DFT results

| Compound | Space group | System | measured | Functional | Result |
|---|---|---|---|---|---|
| WRu4B7 | P-6m2 | - | - | DFT-r2SCAN | density 9.54 g/cm³; energy above competing phases 29 meV/atom; cohesive energy 6.71 eV/atom; states at Fermi level 0.27 per eV per atom |
| Na3TlF6 | R3 | - | - | DFT-HSE06 | calculated least direct gap 5.49 eV |
| AuAlSe2 | Cc | - | - | DFT-r2SCAN | volume 24.6 Å³/atom |
| Sc₄Se₄S | No. 12 | - | - | DFT-r2SCAN | formation energy -1.99 eV/atom |
| Li₆PbSi | No. 123 | element: Li | - | PET-MAD, harmonic (on a structure that the potential relaxed and DFT didn't) | lowest optical phonon at Γ (negative if imaginary) by a learned potential 96 cm⁻¹; highest phonon at Γ without the LO shift by a learned potential 412 cm⁻¹; lowest phonon among the waves that double the cell (negative if imaginary) by a learned potential 44 cm⁻¹; most imaginary phonon (negative, or 0 if there is none) by a learned potential 0 cm⁻¹; top of the phonon spectrum by a learned potential 432 cm⁻¹; mean phonon frequency by a learned potential 252 cm⁻¹ |
| Zr₄ONCl₄ | No. 164 | - | - | vdW-DF3-opt2 | net magnetic moment 0.00 μB/atom |
| Sr₄As₂BrCl | No. 10 | - | - | DFT-HSE06 | calculated band gap 2.01 eV |
| LaAuAs₂ | No. 11 | - | - | DFT-r2SCAN | formation energy -0.92 eV/atom |
| CaNiCuSi₂ | No. 119 | - | - | DFT-PBEsol | phonon-limited resistivity at 300 K along the best direction 10.61 μΩ cm; ratio of the highest to the lowest resistivity by direction 1.35; resistivity at 300 K of a square wire 8 nm wide 20.3 μΩ cm |
| Ac₂SiO₄Se | No. 57 | - | - | DFT-HSE06 | volume 17.5 Å³/atom |
| Rh₄Ge₃Te₅ | No. 146 | - | - | DFT-r2SCAN | density 8.50 g/cm³; energy above competing phases 114 meV/atom; cohesive energy 4.12 eV/atom; states at Fermi level 0.15 per eV per atom |
| Cs₂InAlF₆ | No. 225 | - | - | DFT-HSE06 | calculated least direct gap 5.69 eV |
| TlBaI₃ | No. 62 | temperature: 250 | - | Boltzmann equation in PET-MAD, on a structure that the potential relaxed and DFT didn't | share of the lattice thermal conductivity that is tunnelling between modes at 250 K by the Boltzmann equation in a learned potential 38 %; share of the heat-carrying phonons' scattering that is by four-phonon collisions at 250 K by the Boltzmann equation in a learned potential 15 %; free path beyond which half of the heat is carried at 250 K by the Boltzmann equation in a learned potential 7.8 nm |
| ThOSe | No. 129 | - | density = 9.61 g/cm³ (PbFCl type, directly measured density) | DFT-r2SCAN | density 9.42 g/cm³; energy above competing phases -98 meV/atom; cohesive energy 6.99 eV/atom |
| LuRh₆Ge₄ | No. 187 | - | - | DFT-r2SCAN | net magnetic moment 0.00 μB/atom |
| NaBaCuO3 | Cmcm | gap: HSE06, wavelength: 675, thickness: 500 | - | r²SCAN+rVV10 with independent particles and HSE06's gap, at 675 nm | birefringence at 675 nm 3.096 |